Formula; Case; Theory; new Si-H bond length in the product [angstrom]
H-terminated Si(111) (one H per surface Si atom); etch step (*Si)SiH(OH)2 + HF(g) → *SiH + SiHF(OH)2(g) (HF breaking the last Si-Si back bond), lateral cell size: 1.15 nm²; r2SCAN+rVV10; 1.49